| crystal | symmetry | method | CIELAB lightness L* | CIELAB red-green coordinate a* | colour coordinate b* | C* value in CIELAB color space |
|---|---|---|---|---|---|---|
| ZnRh2Nb | Pmmn, #59 | DFT (r2SCAN) | 80 | -1 | 0.00 | 1 |
| Ti4CuAlN2 | P-6m2 | DFT (r2SCAN) | 75 | -3 | -2 | 4 |
| Ru3NdB2 | P6/mmm, #191 | DFT (r2SCAN) | 73 | 8 | 1 | 8 |
| In12Ir6Sr | R-3m, #166 | DFT (r2SCAN) | 76 | 0.00 | 4 | 4 |
| ZnNi4La2Si3 | P-4m2, #115 | DFT (r2SCAN) | 76 | 2 | 7 | 7 |
| Mo2NbTa2Ti4 | P-1, #2 | DFT (r2SCAN) | 77 | 5 | 1 | 5 |
| ZnPt2CaSi2 | P-3m1, #164 | DFT (r2SCAN) | 81 | 1 | 12 | 12 |
| YPt2Al3 | C2/m | DFT (r2SCAN) | 80 | 3 | 17 | 17 |
| Al5Ni2TaTi2 | P4/mbm, #127 | DFT (r2SCAN) | 78 | 0.00 | 10 | 10 |
| MnW3B4 | Pmm2, #25 | DFT (r2SCAN) | 79 | 0.00 | 2 | 2 |
| Au2MgCaBa | I-4m2, #119 | DFT (r2SCAN) | 86 | -2 | 0.00 | 2 |
| AuPd6H3 | P1, #1 | DFT (r2SCAN) | 82 | 0.00 | 4 | 4 |
| Pt3BaGeP | Cmcm, #63 | DFT (r2SCAN) | 73 | 4 | -2 | 5 |
| Zn2LaGe2 | I4/mmm, #139 | DFT (r2SCAN) | 80 | 3 | 3 | 4 |
| NdRuAsO | P4/nmm | DFT (r2SCAN) | 73 | -2 | 7 | 7 |
| Ir6Zr5Mg | Immm, #71 | DFT (r2SCAN) | 77 | 2 | 6 | 6 |
| InIr5Mg2Si2 | P4/mbm, #127 | DFT (r2SCAN) | 80 | -2 | 7 | 7 |
| Al2Cu2La | I4/mmm, #139 | DFT (r2SCAN) | 73 | 8 | -7 | 10 |
| GaAu6Ge2 | C2/m, #12 | DFT (r2SCAN) | 88 | 0.00 | 5 | 5 |
| SnRh5Ca2Si2 | P4/mbm, #127 | DFT (r2SCAN) | 78 | 1 | 9 | 9 |
| La4Rh7P6 | Im-3m | DFT (r2SCAN) | 73 | 7 | 11 | 13 |
| IrRuNiTa | Pmmm, #47 | DFT (r2SCAN) | 82 | 0.00 | -4 | 4 |
| Hf4AlSi4 | C2/m | DFT (r2SCAN) | 76 | 1 | 2 | 2 |
| Zr5Ge2Te | I4/mcm | DFT (r2SCAN) | 74 | 3 | 2 | 4 |
| Ni5AgGa4 | P4/mmm | DFT (r2SCAN) | 75 | 4 | 6 | 8 |
| AlRhSc2 | P4/mmm, #123 | DFT (r2SCAN) | 78 | -1 | 3 | 3 |
| AlAuCu2Se4 | I-42m, #121 | DFT (r2SCAN) | 30 | 13 | -22 | 25 |
| AgPtLaCa | Amm2, #38 | DFT (r2SCAN) | 73 | 1 | 2 | 2 |
| SnPd2Mg3 | P4/mmm, #123 | DFT (r2SCAN) | 91 | -2 | 7 | 8 |
| CuNi2Fe | P4/mmm, #123 | DFT (r2SCAN) | 84 | -3 | 1 | 3 |
| Rh5CuGa4 | P4/mmm | DFT (r2SCAN) | 76 | 2 | 0.00 | 2 |
| half-Heusler BiIrHf | - | DFT (r2SCAN) | 72 | 2 | -4 | 4 |